First-principles data

| Formula | Case | Method | Remark | Result |
|---|---|---|---|---|
| the gas-phase silylation In(CH3)3 + SiH4 → In(SiH3)(CH3)2 + CH4 | - | PBE0-D3(BJ)//ωB97X-D3(BJ) | not checked against measurements | ΔH of reaction at 298 K -57.0 kJ/mol |
| gas-phase reaction Al(CH3)2Cl → Al(CH2)Cl + CH4 | - | CCSD(T)//PBE0-D3(BJ) | not checked against measurements | molar reaction enthalpy at 298 K 280.2 kJ/mol |
| gas-phase reaction W(NEt2)6 + NH3 → W(NH2)(NEt2)5 + HNEt2 | - | r2SCAN-D4//PBE0-D3(BJ) | not checked against measurements | enthalpy change of the reaction at 298 K -26.2 kJ/mol |
| gas-phase reaction Al(C2H5)2(acac) → Al(C2H5)(acac) + C2H5 | acac: acetylacetonate | ωB97M(2)//PBE0-D3(BJ) | not checked against measurements | molar reaction enthalpy at 298 K 316.9 kJ/mol |
| the gas-phase reaction HfCl3 → HfCl2 + Cl | - | optB88-vdW//PBE0-D3(BJ) | not checked against measurements | molar reaction enthalpy at 298 K 499.8 kJ/mol |
| gas-phase reaction Al(CH3CH(CH3)O)Cl2 → AlHCl2 + CH3C(CH3)O | - | PBE0-D3(BJ) | not checked against measurements | molar reaction enthalpy at 298 K 177.7 kJ/mol; entropy of reaction at 298 K and 1 bar 177 J/(mol K) |
| gas-phase reaction Al(dmap)(CH3)2 → Al(CH3)2 + dmap | dmap: 1-dimethylamino-2-propoxide | ωB97M(2)//PBE0-D3(BJ) | not checked against measurements | molar reaction enthalpy at 298 K 584.0 kJ/mol |
| gas-phase reaction CH3CH(CH3)NH2 → CH3CHCH2 + NH3 | - | PBE0-D3(BJ) | not checked against measurements | molar reaction enthalpy at 298 K 72.6 kJ/mol; entropy of reaction at 298 K and 1 bar 157 J/(mol K) |
| the gas-phase reaction CH2C(NH2)NH2 → CHCNH2 + NH3 | - | optB88-vdW//PBE0-D3(BJ) | not checked against measurements | molar reaction enthalpy at 298 K 166.0 kJ/mol |
| gas-phase reaction Si(CH3)3(N(C(CH3)(NCH(CH3)2))(CH(CH3)2)) → CH3CH(CH3)NC(CH3)NC(CH3)CH3 + SiH(CH3)3 | - | r2SCAN-D4//PBE0-D3(BJ) | not checked against measurements | molar reaction enthalpy at 298 K 119.1 kJ/mol |
| the gas-phase reaction HfCp2Me2 + NH3 → HfCp2Me(NH2) + CH4 | - | ωB97M(2)//PBE0-D3(BJ) | not checked against measurements | enthalpy change of the reaction at 298 K -108.9 kJ/mol |
| gas-phase reaction Hf(N(CH3)2)4 → HfH(N(CH3)2)3 + CH3NCH2 | - | PBE0-D3(BJ) | not checked against measurements | molar reaction enthalpy at 298 K 198.2 kJ/mol; entropy of reaction at 298 K and 1 bar 159 J/(mol K) |
| the gas-phase reaction SiH3(NEtMe) → SiH4 + MeN=CHMe | - | ωB97M-V//PBE0-D3(BJ) | not checked against measurements | enthalpy change of the reaction at 298 K 115.8 kJ/mol; G(products) − G(reactants) at 298 K and 1 bar 75 kJ/mol; G(products) − G(reactants) at 500 K and 1 bar 46 kJ/mol; G(products) − G(reactants) at 700 K and 1 bar 17 kJ/mol |
| gas-phase reaction Si(OMe)4 + H2S → Si(OMe)3(SH) + MeOH | - | ωB97M(2)//PBE0-D3(BJ) | not checked against measurements | enthalpy change of the reaction at 298 K 56.5 kJ/mol |
| gas-phase abstraction from Ni(dmap)2 by atomic H to form Ni(CH₃N(CH₂)CH₂CH(CH₃)O)(dmap) and H₂ | dmap: 1-dimethylamino-2-propoxide | PBE0-D3(BJ)//ωB97X-D3(BJ) (ωB97X-V for some structures) | the same calculation in ωB97M-V missed its lab check on transition metals' reaction enthalpies; spin-contaminated | ΔH of reaction at 298 K -67.7 kJ/mol |
| the gas-phase reaction AlH(CH3)I → Al(CH3)I + H | - | rev-vdW-DF2//PBE0-D3(BJ) | not checked against measurements | molar reaction enthalpy at 298 K 333.3 kJ/mol |
| gas-phase reaction CH2CHNCH2 → CH2CNCH2 + H | - | PBE0-D3(BJ) | not checked against measurements | molar reaction enthalpy at 298 K 376.9 kJ/mol; entropy of reaction at 298 K and 1 bar 125 J/(mol K) |
| the gas-phase insertion BCl3 + SiH2 → BCl2SiH2Cl | - | PBE0-D3(BJ)//ωB97X-D3(BJ) | - | ΔH of reaction at 298 K -240.4 kJ/mol |
| gas-phase reaction ScCl3 → ScCl2 + Cl | - | RPBE//PBE0-D3(BJ) | not checked against measurements | molar reaction enthalpy at 298 K 478.1 kJ/mol |
| gas-phase reaction Al(C2H5)Cl2 → AlCl2 + C2H5 | - | CCSD(T)//PBE0-D3(BJ) | not checked against measurements | molar reaction enthalpy at 298 K 327.1 kJ/mol |
| gas-phase ligand exchange Ni(CH2CHCH2)Cp + Al(CH3)3 → Ni(CH3)Cp + Al(CH2CHCH2)(CH3)2 | - | PW6B95-D3(BJ)//ωB97X-D3(BJ) | not checked against measurements | ΔH of reaction at 298 K 95.2 kJ/mol |
| gas-phase reaction Ni(EtCp)2 → NiH(EtCp) + cyclo[C(CHCH3)CHCHCHCH] | - | ωB97M(2)//PBE0-D3(BJ) | not checked against measurements | molar reaction enthalpy at 298 K 296.8 kJ/mol |
| the gas-phase reaction Al(CH3)3 + Si(NH2)4 → Al(NHSi(NH2)3)(CH3)2 + CH4 | second reactant: a molecular model of an amino group; surface modeled: silicon nitride | r2SCAN-D4//ωB97X-D3(BJ) | not checked against measurements; the new group bends back onto the metal, which a surface may not allow | ΔH of reaction at 298 K -163.2 kJ/mol |
| the gas-phase protolysis Si(CH3)3(N(CH3)2) + CH3OH → Si(CH3)3(OCH3) + HN(CH3)2 | - | r2SCAN-D4//ωB97X-D3(BJ) | - | ΔH of reaction at 298 K -52.9 kJ/mol |
| homogeneous gas-phase ligand-transfer reaction MoOF₄ + SiH₃N(CH₃)₂ → MoO(N(CH₃)₂)F₃ + SiH₃F | - | PW6B95-D3(BJ)//ωB97X-D3(BJ) | not checked against measurements | ΔH of reaction at 298 K -79.6 kJ/mol |
| gas-phase reaction Ga(OEt) → GaH + MeCHO | - | ωB97M-V//PBE0-D3(BJ) | not checked against measurements | enthalpy change of the reaction at 298 K 189.4 kJ/mol; G(products) − G(reactants) at 298 K and 1 bar 148 kJ/mol; G(products) − G(reactants) at 500 K and 1 bar 118 kJ/mol; G(products) − G(reactants) at 700 K and 1 bar 87 kJ/mol |
| gas-phase reaction Al(N(CH3)2)(CH3)2 → Al(N(CH3)2)(CH3) + CH3 | - | optB88-vdW//PBE0-D3(BJ) | not checked against measurements | molar reaction enthalpy at 298 K 329.1 kJ/mol |
| gas-phase reaction WF4 + SiH4 → WHF3 + SiH3F | - | CCSD(T)//PBE0-D3(BJ) | not checked against measurements | enthalpy change of the reaction at 298 K 5.1 kJ/mol |
| gas-phase reaction Al(CH3CH(CH2)CH3)Cl2 → Al(CH3CH(CH2)CH3)Cl + Cl | - | ωB97M-V//PBE0-D3(BJ) | not checked against measurements | molar reaction enthalpy at 298 K 504.1 kJ/mol |
| gas-phase reaction TaF4(NEtMe) → TaHF4 + MeN=CHMe | - | ωB97M(2)//PBE0-D3(BJ) | not checked against measurements | enthalpy change of the reaction at 298 K 202.6 kJ/mol |
| the gas-phase reaction Sb(OiPr)3 + NH3 → Sb(NH2)(OiPr)2 + iPrOH | - | PBE0-D3(BJ) | not checked against measurements | enthalpy change of the reaction at 298 K 32.4 kJ/mol; entropy of reaction at 298 K and 1 bar 39 J/(mol K) |
| the gas-phase reaction MoH2Cp2 + Si(OH)(NH2)3 → MoH2(OSi(NH2)3)Cp + CpH | second reactant: a molecular model of a silanol on nitride; surface modeled: silicon nitride | PW6B95-D3(BJ)//ωB97X-D3(BJ) | not checked against measurements | ΔH of reaction at 298 K 139.6 kJ/mol |